BaLa2FeS5 [I4/mcm], Al_{Fe}, 1 in 4 by PBEsol (remark: doubtful: it relaxed to a cell whose proportions differ from the given one's by over 8%) -> net spin moment of the cell 11 μB, largest spin moment on one atom 2.962 μB
MgZrNi2 [Fm-3m], (110) face, 4.4 Å film by LDA (remark: doubtful: it includes the strain energy of another functional's geometry) -> surface energy 1.6 J/m²
LaY5Sb6 [C2/m] by HSE06 -> density of states within about 0.4 eV of the Fermi level 0.101 states/eV per atom
LiEuPSe4 [Ama2] by HISS -> largest spin moment on one atom 6.963 μB
Sc3InAl2N6 [C2/m] by r2SCAN -> lattice constant a 13.46 Å, lattice constant b 3.124 Å, lattice constant c 6.200 Å
Ga2AlPAs2 [Imm2], (010) surface, 11.9 Å film by r2SCAN -> computed band gap 1.3 eV
YGeS [P4/nmm], (101) face, 6.9 Å film by r2SCAN -> computed band gap 1.0 eV
HfPd2Cu [I4/mmm], (100) face, 7.9 Å film by SevenNet-0 (machine-learned potential) -> surface energy 1.4 J/m²
AgAlO2 [Pna21], Ta substituting for Ag, 1 in 8 by PBEsol -> lattice constant a 5.327 Å, lattice constant b 7.013 Å, lattice constant c 5.329 Å, mean distance from the doped site to its 4 nearest neighbours 2.020 Å, change in volume per atom -0.954 %
Mo3Ru5 [P-6m2], Fe substituting for Mo (site 2 of 2), 16.7% Fe by HSE06 -> density of states within about 0.4 eV of the Fermi level 0.696 states/eV per atom
KCuH2 [C2/m], (110) face, 12.5 Å film by PBEsol -> electron affinity 1.7 eV
InGaSSe [P3m1], sheet, 4 layers by PBEsol+D3(BJ) (remark: doubtful) -> electron affinity 4.6 eV
In2Ga2S3Se3 [C2], (100) face, 4.8 Å film by HSE06 -> computed band gap 1.5 eV
V5Cu [P2/m] by r2SCAN -> elastic Debye temperature 403.8 K
NbCuTe2 [P21/m], (010) surface, 5.7 Å film by r2SCAN -> ionization potential 4.7 eV
B20 PtAl [P213], Nb_{Pt}, 1 in 16 by r2SCAN -> substitution energy 3.2 eV
InGa4AsSb4 [Imm2], (100) surface, 6.5 Å film by PET-MAD-S 1.6 (machine-learned potential) -> surface energy 0.6 J/m²
YCuW2O8 [P-1] by BEEF-vdW -> energy of formation -2.3 eV per atom
WV2O5N [Cm], middle pair by PET-OMat-S (machine-learned potential) -> interaction energy of the pair (negative for attraction) 0.070 eV
BaMg5Ga2 [Immm], neutral Ba vacancy, 32-atom cell by HSE06 -> density of states within about 0.4 eV of the Fermi level 0.369 states/eV per atom
Sc2Zr2N3, slab cut parallel to the (001) plane, about 11 Å thick (on the ordered crystal's own axes) by r2SCAN -> density of states within about 0.2 eV of the Fermi level 0.523 states/eV per atom
Mg3Y3PtSi2 [P-62m], Pt_{Mg}^0, 27-atom cell, from the pure elements by r²SCAN+D3(BJ) (remark: doubtful: it includes the strain energy of another functional's geometry) -> defect formation energy -0.6 eV
orthorhombic SiS2, Rh_{Si}, 10% Rh by rVV10 -> lattice constant a 5.384 Å, lattice constant b 9.558 Å, lattice constant c 5.739 Å, mean distance from the doped site to its 4 nearest neighbours 2.268 Å, change in volume per atom 0.928 %
V9Ir [C2/m], (100) face, 18.0 Å film by vdW-DF2 -> work function 3.5 eV
BiSb2GaTe6 [P1] by rVV10 -> lattice constant a 4.375 Å, lattice constant b 7.551 Å, lattice constant c 10.60 Å, density 6.235 g/cm³, mean distance to the nearest neighbour 2.900 Å, mean spacing of the layers 10.39 Å
AuGaTe3 [P-1] by PBEsol -> volume 29 Å³ per atom
YMoN3 [P21/m] by r2SCAN -> mean electron mass 0.87 electron masses
MgHfBi [I4/mmm] by PBEsol -> elastic constant C33 127.1 GPa, elastic constant C44 21.01 GPa, Poisson's ratio (Hill average) 0.308
TaIr2Co [Ama2] by PBEsol -> computed band gap 0.0 eV
MgNi2P2 [I4/mmm], Pt_{Ni}, 1 in 10 by PBEsol -> density of states within about 0.4 eV of the Fermi level 0.407 states/eV per atom
Sc2S2Se [Immm] by PBEsol -> transverse speed of sound in a polycrystal 3.214 km/s, elastic Debye temperature 378.9 K
ordered W0.625Mo0.375 [R32], (10-10) face, 4.1 Å film by optB88-vdW (remark: doubtful: it includes the strain energy of another functional's geometry) -> surface energy 3.5 J/m²